Computed values

MgSiAsP in I212121, at 300 K by r2SCAN => κ_ph 18 W m⁻¹ K⁻¹, isotopically pure lattice thermal conductivity 18 W m⁻¹ K⁻¹, phonon thermal conductivity κ_ph in grains of size 100 nm 7.2 W m⁻¹ K⁻¹, lattice thermal diffusivity (D_lat) 11 mm²/s, isochoric heat capacity Cv 1.61 MJ/(m³ K), heat-capacity-weighted relative anharmonic linewidth (% of phonon frequency) 0.59
Ga₃PSe₃ in Pmn2₁, T = 300 K by r2SCAN => lattice thermal conductivity along the a axis 12 W m⁻¹ K⁻¹, lattice thermal conductivity along the b axis 4.3 W m⁻¹ K⁻¹, c-axis phonon thermal conductivity k_ph 5.6 W m⁻¹ K⁻¹
orthorhombic Pr₂SiO₄Te, T = 300 K by r2SCAN => κ_ph 2.8 W m⁻¹ K⁻¹, isotopically pure lattice thermal conductivity 2.8 W m⁻¹ K⁻¹, phonon thermal conductivity κ_ph in grains of size 100 nm 2.2 W m⁻¹ K⁻¹, lattice thermal diffusivity (D_lat) 1.4 mm²/s, isochoric heat capacity Cv 1.94 MJ/(m³ K), heat-capacity-weighted relative anharmonic linewidth (% of phonon frequency) 1.5
KGa(SeO₃)₂ in Pnma, T = 600 K by r2SCAN => lattice thermal conductivity along the a axis 1.0 W m⁻¹ K⁻¹, lattice thermal conductivity along the b axis 2.0 W m⁻¹ K⁻¹, c-axis phonon thermal conductivity k_ph 0.77 W m⁻¹ K⁻¹
Ge2O3F2 in P-1, at 600 K by r2SCAN => lattice thermal conductivity along the a axis 4.0 W m⁻¹ K⁻¹, lattice thermal conductivity along the b axis 4.7 W m⁻¹ K⁻¹, c-axis phonon thermal conductivity k_ph 4.1 W m⁻¹ K⁻¹
Cd₄BeS₅ in I4̄, T = 300 K by r2SCAN => κ_ph 5.8 W m⁻¹ K⁻¹, isotopically pure lattice thermal conductivity 5.9 W m⁻¹ K⁻¹, phonon thermal conductivity κ_ph in grains of size 100 nm 2.3 W m⁻¹ K⁻¹, lattice thermal diffusivity (D_lat) 3.5 mm²/s, isochoric heat capacity Cv 1.64 MJ/(m³ K), heat-capacity-weighted relative anharmonic linewidth (% of phonon frequency) 1.2
delafossite AgScO₂, T = 300 K by r2SCAN => κ_ph 24 W m⁻¹ K⁻¹, isotopically pure lattice thermal conductivity 24 W m⁻¹ K⁻¹, phonon thermal conductivity κ_ph in grains of size 100 nm 15 W m⁻¹ K⁻¹, lattice thermal diffusivity (D_lat) 10 mm²/s, isochoric heat capacity Cv 2.42 MJ/(m³ K), heat-capacity-weighted relative anharmonic linewidth (% of phonon frequency) 3.6
Ti2Ni2GaSb in I-42d, at 300 K by r2SCAN => lattice thermal conductivity along the a axis 14 W m⁻¹ K⁻¹, lattice thermal conductivity along the b axis 14 W m⁻¹ K⁻¹, c-axis phonon thermal conductivity k_ph 12 W m⁻¹ K⁻¹